Calculated properties

Formula & Symmetry & Case & Functional & Remark & Result \\
\hline
baddeleyite (zirconium(IV) oxide) & - & nearest-neighbor V(O)–Sc(Zr) pair, charge 0, spin 1/2, on the O site with 3 Zr at a mean 2.09 Å, about C1 symmetry, nucleus: Zr with 7 O at 2.06 to 2.27 Å, 3.4 Å from the atom with the most spin & r2SCAN on HSE06 geometries & hardly checked against measurements for such a metal; the orbital term is left out, and may be large; the isotropic part lacks core polarization; in a test radical the isotropic part was over 25% off the all-electron value & Zr-91 spin-dipolar hyperfine constant A_dip (A∥ = A_iso + 2A_dip) -0.40 MHz \\
isolated slab with 8 metal-atom layers built from bulk P21/c Hf0.5Zr0.5O2 in the (011) orientation & - & ordered in alternate Hf and Zr planes, surface peroxide formed by adding 3 O per face to a 38 Å² cell & r2SCAN+rVV10 & not checked against measurements & ⟨dM–O⟩ for μ_3-O at the lower-E_vac surface 2.13 Å; average net charge from Bader partitioning for oxygen bonded to 3 cations at the surface with the lower vacuum energy level -1.30 e; mean bond length of peroxide O bound to 2 cations (at the face with the lower vacuum level) 2.18 Å; mean Bader charge of peroxide O bound to 2 cations (at the face with the lower vacuum level) -0.65 e; mean bond length of peroxide O bound to 3 cations (at the face with the lower vacuum level) 2.18 Å; mean Bader charge of peroxide O bound to 3 cations (at the face with the lower vacuum level) -0.73 e \\
atomic hydrogen at the coherent boundary between (111)-oriented Cu and two-layer h-BN & - & solute coverage 1 atom per 0.66 nm², 1:1 coincidence cell, 0° rotation, BN strained 0.7% and 0.7% & r2SCAN+rVV10 & not checked against measurements; an idealized interface, with no sites tried inside the BN; may not be fully relaxed & interstitial-solute segregation energy to the Cu fracture surface from bulk copper (negative for favorable segregation) -0.77 eV \\
free-standing (101) slab of polar orthorhombic (Pca21) HfO2 with 8 cation layers & - & polarization axis c, +3% applied biaxial strain, 1 OH⁻ bound to the positively poled surface and as many H⁺ to the negatively poled one per 39 Å² cell & HSE06 on r2SCAN+rVV10 geometries & not checked against measurements; the bare film is only metastable & E_ads per charge pair put on the faces of the bare film by taking up H2O (negative if favourable) -2.451 eV \\
clean (100) facet of TiN & - & ordered monolayer of the carboxylic acid C8H8O2 (R-COOH → RCOO* + ½ H2, R = benzyl), coverage 3.74 molecules nm⁻², 1 per surface cell & optB88-vdW on rev-vdW-DF2 geometries & this kind of calculation missed its lab check; such changes were mostly too negative; noisy by about 0.05 eV & overlayer-induced change in work function ΔW 0.43 eV \\
InGaZnO4 glass & - & reaction Zn-O + HCl → Zn-Cl + H-O of one molecule with one Zn-O bond, one bond picked for a low TS: Zn–O = 1.92 Å, attacked Zn CN 4 (O), leaving O with 2 Ga and 1 Zn, angles to bond 122° and 123°, in the product & r2SCAN+rVV10 & a learned potential made the glass; other bonds change too; the molecule falls apart with no barrier; the attacked bond doesn't fully break & net atomic charge on the attacked Zn (Bader) 1.29 e; Bader effective charge of the departing O atom -1.32 e; Bader charge on the Cl atom of the molecule -0.67 e; AIM charge on the hydrogen atom being transferred 0.64 e \\
added Ru atom in a-GeO2 & - & charge state -1, EF at midgap, averaged over the lowest-energy site of each cell & HSE06 on r2SCAN geometries & not checked against measurements; a learned potential made the glass & solution energy relative to an isolated Ru atom -1.42 eV \\
In–P bond scission in In(OH)2(H2O)-PH2, a molecular model of InP, via acidic hydrolysis with H3O⁺ in water & - & no added explicit waters, c(etchant) = 1 mol dm⁻³, via hydrolysis & PBE0-D3(BJ)/SMD//B3LYP-D4 & this method missed its lab check; includes the metal's uptake of water; the metal may hold too few waters; with so few waters the separated reactants lie too high, so the etchant seems too reactive & free energy of the pre-reaction complex with respect to the isolated reactants at 25 °C -94.6 kJ/mol; Gibbs free energy of TS1 relative to the separated reactants (2 H transfers) at 25 °C 2.3 kJ/mol; Gibbs energy of the reaction intermediate referenced to the infinitely separated reactants (bond still intact, nothing newly coordinated to the metal except water, 25 °C) -51.3 kJ/mol; ΔGPC relative to isolated reactants (T = 25 °C) -21.4 kJ/mol \\
zinc-blende InP & F-43m & Be on In's site next to P on In's site, charge +1, atom: P with 4 P at 2.24 to 2.26 Å, part of the defect & DFT-r2SCAN & - & ground-state Bader charge of P 0.05 e; Bader charge difference Δq of P (defective minus pristine crystal) 0.87 e \\
F/Si(100)-(2×1) with F-Si-Si-F dimers & - & etch step (*Si)2(*SiF)SiF + NF3(g) → (*Si)(*SiF)SiF2 + *Si(NF2) (NF3 breaking the Si-Si back bond), cell area 1.18 nm² & HSE06-D3(BJ)//r2SCAN+rVV10 with a ωB97M-V cluster correction & not checked against measurements; other bonds change too & product energy relative to the separated reactants -1.84 eV \\
post-reactive complex for SiHCl3 + In(CH3)3 → SiHCl2CH3 + In(CH3)2Cl (ligand exchange, gas phase) & - & spin multiplicity 1 & ωB97X-D3(BJ) & - & length of the Si–Cl bond that is cleaved in the reaction 3.48 Å; Mayer bond order (MBO) of the Si–Cl bond cleaved during the reaction 0.05; length of the In–C bond that is cleaved in the reaction 4.72 Å; Mayer bond order (MBO) of the In–C bond cleaved during the reaction 0.00; d(Si–C) for the bond formed by the reaction 1.84 Å; Mayer bond index of the Si-C bond that the reaction creates 1.19 \\
clean (100) facet of ZrN & - & ordered monolayer of the carboxylic acid C5H10O2 (R-COOH → RCOO* + ½ H2, R = butyl), coverage 4.77 molecules nm⁻², 1 per surface cell & optB88-vdW on rev-vdW-DF2 geometries & not checked against measurements & ΔE_rxn per molecule (vs uncoated surface + gas, negative if favourable) -3.52 eV \\
the reaction 6 AlH3(N(CH3)3)(g) + 1/3 Ru3(CO)12(g) → RuAl6(s) + 6 N(CH3)3(g) + 4 CO(g) + 9 H2(g) & - & - & RPBE//rev-vdW-DF2 & this method missed its lab check, putting depositions too far uphill & electronic reaction energy ΔEr -0.71 eV; free energy of reaction, ΔGr, at 200 °C and a partial pressure of 1 bar for each gas -8.91 eV; free energy of reaction, ΔGr, at 300 °C and a partial pressure of 1 bar for each gas -10.48 eV; free energy of reaction, ΔGr, at 400 °C and a partial pressure of 1 bar for each gas -12.07 eV \\
adsorbed SiH4 → adsorbed SiH3 + adsorbed H on Ni/Si-terminated NiSi(111) bearing 1.9 Me-amd ligands per nm² & - & 1.54 nm² cell, Me-amd: N,N'-dimethylacetamidinate & harmonic transition-state theory on r2SCAN+rVV10//rev-vdW-DF2 & the same calculation in rev-vdW-DF2 missed its lab check on clean surfaces' barriers; the search may have missed a lower arrangement of the layer & log10 of the reactive sticking probability at 300 °C, assuming no blocking by the layer -2.5 \\
EtSH adsorbed on bare anatase TiO2(001) & - & molecular adsorption, coverage 0.78 nm⁻² & r2SCAN+rVV10 & the real surface's reconstruction is left out; the surface is metastable, as it has a lower form; at best metastable, as a reacted form is lower in r2SCAN+rVV10; a bond of the surface opens & shortest S_ads–Ti_surf bond distance 2.58 Å; largest S-C bond length change upon adsorption 0.013 Å \\
Sc,V-codoped polar orthorhombic ZrO2 (Pca2₁) with 3.12% Sc and 3.12% V on the cation sites & - & fully relaxed, one Zr30ScVO64 SQS, uniform shift-across (SA) switching path through Pbcm, O passing through the cation planes & DFT-PBEsol & the same calculation in r2SCAN+rVV10 missed its lab check; real films switch at far lower fields & intrinsic Ec from the steepest slope of the path (forward) 12.8 MV/cm; theoretical intrinsic coercivity from the steepest slope of the polarization-reversal path, backward 12.8 MV/cm \\